Calculated properties

[rev-vdW-DF2//r2SCAN+rVV10] Si(100)-(2×1):H, one H per surface dimer atom, reaction Si-H* + MoCl5 → Si-MoCl4* + HCl (ligand exchange on a hydrogen-ended surface), 1.18 nm² cell (remark: not checked against measurements): adsorption energy before reaction (negative if bound) = -0.71 eV, reaction energy (from the separated reactants to the separated products) = -0.27 eV, reaction energy (from the separated reactants to the adsorbed products, before desorption) = -0.42 eV, desorption energy of the gaseous product = 0.15 eV
[r²SCAN] amorphous In-Ga oxide (In:Ga = 1:1), O atom (bonded to 3 In; to 4 In and 1 Ga without the defect; 3.53 Å from the defect) at an O vacancy holding two H (charge +2; as one H on metal and a hydroxyl; the missing O was bonded to 1 In and 2 Ga; nearest metals Ga at 1.8 Å, Ga at 1.9 Å, In at 2.4 Å, Ga at 3.4 Å and In at 3.8 Å) (remark: such values missed their lab check; a learned potential made the glass): quadrupole coupling C_Q of ¹⁷O = 5.42 MHz, field-gradient asymmetry η = 0.76
[r²SCAN] amorphous InGaZnO_x (In/Ga/Zn molar ratio 3/1/2), O atom (neighbours Ga at 1.87 Å (which has 4 O), In at 2.15 Å (5 O), In at 2.17 Å (5 O); 2.83 Å from the defect) at an O vacancy holding one H (charge +1; as H on metal; the missing O was bonded to 1 In, 1 Ga and 2 Zn; nearest metals Zn at 2.0 Å, Zn at 2.0 Å, In at 2.5 Å, Ga at 2.9 Å and Ga at 3.2 Å) (remark: such values missed their lab check; a learned potential made the glass): quadrupole coupling C_Q of ¹⁷O = 4.12 MHz, field-gradient asymmetry η = 0.43
[a mean-field microkinetic model on RPBE//rev-vdW-DF2 (worse than guessing on published processes)] thermal ALD of Al3Ti on Al-terminated Al3Ti(110) from Ti(N(CH3)2)2Cl2, then AlH(CH3)2, doses: 10 Pa for 2 s then 100 Pa for 10 s, with 5 s purges (remark: this model missed its lab check; growth from the precursor alone may be false; the model has no sink for the precursor's carbon, so any that stays limits growth; saturation is unsure, as dense layers rebuild the surface; the cycles deposit an excess of the co-reactant's metal, with solid C favoured; the co-reactant alone keeps depositing its own metal): net Al growth per cycle (300 °C) = 24000 atoms/nm², net Ti growth per cycle (300 °C) = 0.00 atoms/nm²
[transition-state theory on r2SCAN-D4//PBE0-D3(BJ)] the gas-phase reaction BCl2(NEtMe) → BHCl2 + MeN=CHMe (remark: not checked against measurements): log10 of the high-pressure rate constant in s⁻¹ (200 °C) = -12.7, log10 of the high-pressure rate constant in s⁻¹ (300 °C) = -8.2, log10 of the high-pressure rate constant in s⁻¹ (400 °C) = -5.0
[HSE06-D3(BJ)//r2SCAN+rVV10] amorphous Al2O3 with 7.2 OH/nm², reaction Mo(CO)6 → Mo(CO)5* + CO at a full inhibitor layer of (dimethylamino)dimethyl(octyl)silane (bound by SiMe2(nOct)(NMe2) + H* → SiC10H23* + C2H7N; 2.7 per nm²), 1.11 nm² cell (remark: not checked against measurements; from a constrained structure, not a true saddle; one patch of a glass that a learned potential made; the slab has a lower form): transition-state energy (relative to the separated reactants) = 5.96 eV, activation barrier (from the adsorbed state) = 6.79 eV
[scalar-relativistic ωB97M-V] an isolated pair of neutral Al and Ge atoms, lowest electronic state found, relative to the separate atoms (remark: not checked against measurements): interaction energy (1.8 Å apart) = 1.199 eV, interaction energy (2 Å apart) = -0.930 eV, interaction energy (2.2 Å apart) = -1.963 eV
[r2SCAN on HSE06 geometries] wurtzite GaN (P63mc, #186), v_Ga, charge -2, spin 1/2, about Cs symmetry, nucleus: N with 3 Ga at 1.92 to 1.93 Å, with the most spin (remark: in a test radical the isotropic part was over 25% off the all-electron value): isotropic ¹⁴N hyperfine coupling a = 60.5 MHz, axial ¹⁴N hyperfine coupling b (A∥ = a + 2b) = 36.5 MHz
[PBE0-D3(BJ)/SMD//B3LYP-D4] the aqueous oxidation of the Ge-Si bond of GeH3-SiH3 (a cluster model of SiGe) by H2O2, 3 further explicit waters, etchant at 1 mol/L, an alternative to the lowest path found, one-step oxidation (remark: this method missed its lab check; ωB97M-V's barriers for Ge and SiGe are far above those from measured etch rates): Gibbs energy barrier at 25 °C (largest rise from the reactants or any minimum reached first) = 120.1 kJ/mol
[r²SCAN] tetragonal Cu2ScSi2 (I4/mmm, #139) (remark: not checked against measurements): electron-phonon coupling constant λ = 0.173, transport electron-phonon coupling constant λ_tr (along a) = 0.193, transport electron-phonon coupling constant λ_tr (along c) = 0.174, logarithmic average phonon energy ω_log = 23.3 meV
[r2SCAN+rVV10] wurtzite-structure AlN with 16.7% of its cation sites occupied by In, (0001) film at 0% biaxial strain, one quasi-random Al40In8N48 cell, lowest unconstrained path found for polarization reversal in 48 formula units: volume per cation site (at the transition state) = 22.57 Å³, c/a ratio (at the transition state) = 1.633, calculated band gap (at the transition state) = 2.91 eV
[ωB97M-V//ωB97X-D3(BJ)] gas-phase dissociative ionization e⁻ + TiCl2(OMe)2 → TiCl(OMe)2 + Cl⁺ + 2 e⁻ (remark: not checked against measurements): thermochemical threshold energy at 0 K = 16.95 eV
[PBE0-D3(BJ)//ωB97X-D3(BJ)] the gas-phase dissociative ionization e⁻ + CoF(NH2) → Co(NH2) + F⁺ + 2 e⁻ (remark: not checked against measurements): thermochemical threshold energy at 0 K = 22.79 eV
[r2SCAN+rVV10//rev-vdW-DF2] bond cleavage in Mo(NH2)F6* yielding Mo(NH)F6* and H* on the Mo/N-terminated (001) facet of β-phase Mo2N (remark: this method puts whole depositions too far uphill; may include the slab's own magnetism): reaction energy (each species adsorbed separately) = 0.44 eV
[scalar-relativistic CCSD(T)] isolated neutral Be–Ne atom pair, lowest electronic state found, spin-unrestricted (remark: unlike r2SCAN's): net number of unpaired spins (0.2 Å apart) = 0.00, net number of unpaired spins (0.25 Å apart) = 0.00, net number of unpaired spins (0.3 Å apart) = 0.00, net number of unpaired spins (0.35 Å apart) = 0.00
[LAK + Boltzmann transport with a constant mean free path] hexagonal Al2PtHf6 (P-62m, #189), r2SCAN structure (remark: the same calculation in r2SCAN missed its lab check; so anisotropic that a polycrystal's value can lie far from the mean): apparent carrier density from the size of the mean Hall coefficient at 295 K = 1.53 ×10²² cm⁻³, Hall mobility at 295 K per nm of mean free path = 2.74 cm²/(V s)